Computed values

SrPaMo2O8 [I-4] by r2SCAN+U → energy above hull 177 meV/atom, density 6.71 g/cm³, formation energy with spin-orbit coupling -2.756 eV/atom
ErNaO8S2 [No. 11] by r2SCAN → formation energy -2.26 eV per atom
Ge2Mn3Nb3Si [No. 189] by r2SCAN → volume 15.1 Å³ per atom
BrHSeSr [No. 12] by r2SCAN+rVV10 → volume 29.2 Å³ per atom
Np3Rb3S8Tl [No. 166] by r2SCAN+rVV10 → formation energy -1.58 eV per atom
MoPdTi6 [No. 139] by r2SCAN → volume 16.4 Å³ per atom
CaMg2NpO6 [No. 146] by r2SCAN+U → mean Bader charge (Ca) 1.60 e, mean Bader charge (Mg) 1.76 e, mean Bader charge (Np) 2.80 e, mean Bader charge (O) -1.32 e
B6Ba7O18Zr [No. 148] by r2SCAN → mean Bader basin volume (Ba) 24.3 Å³, mean Bader basin volume (Zr) 10.0 Å³, mean Bader basin volume (B) 1.7 Å³, mean Bader basin volume (O) 16.3 Å³